Simulation summary

According to learned potential, on a structure that it relaxed and DFT didn't, the (0001) surface of YAlTe (P-3m1) (slab: large) has a sulfur adsorption energy predicted by a machine-learning interatomic potential on a structure optimised by the potential rather than by DFT of -0.80 eV and a hydrogen adsorption energy minus sulfur adsorption energy from a machine-learning force field (MLFF), on an MLFF-optimised structure not optimised by DFT of 0.57 eV. At the learned potential, on a structure that it relaxed and DFT didn't level, the (100) surface plane of Au2Cu9Pd2Sb2Zn3 (No. 139) (slab: large) shows a sulfur adsorption energy predicted by a machine-learning interatomic potential on a structure optimised by the potential rather than by DFT of -1.90 eV.